Computed values

| formula | space group | system | method | result |
|---|---|---|---|---|
| tetragonal LaGdV2O8 | I-4m2 | - | r²SCAN+SOC | magnetocrystalline anisotropy K 0.057 MJ/m³; E_MAE 0.061 meV per magnetic atom |
| orthorhombic Sr2Ga | Cmcm | - | r2SCAN | magnetic moment per atom 0.0 μB per atom |
| tetragonal Ni5Cu4 | I4/mmm | - | r²SCAN+SOC | magnetocrystalline anisotropy K -0.075 MJ/m³; E_MAE -0.0092 meV per magnetic atom |
| rock-salt PbTe | - | point defect V_Pb | HSE06 | (2+/2-) thermodynamic transition level above the valence band edge 0.14 eV; (2+/2-) thermodynamic transition level below the conduction band edge 1.01 eV |
| BaRuIrP2 | I-4m2 | 193Ir Mössbauer spectrum | r2SCAN | electric quadrupole splitting at the iridium nucleus 2.42 mm/s; Vzz at the Ir nucleus 15.7 ×10²¹ V/m²; EFG asymmetry parameter η at the Ir site 0.00 |
| rhombohedral AgAu4Zn2Si | R-3m | - | r2SCAN | Vzz at the Ag nucleus 0.77 ×10²¹ V/m² |
| bilayer with PbI2 on top of Sb2Te2Se | - | - | r²SCAN+rVV10 with HSE06 band edges | band offset CBM(top layer) − CBM(bottom layer) 0.103 eV |
| rhombohedral AlN | R3m | - | r2SCAN | scattering efficiency of the strongest Raman line 19 ×10⁻⁹ per cm per sr; Raman efficiency (total) 78 ×10⁻⁹ per cm per sr |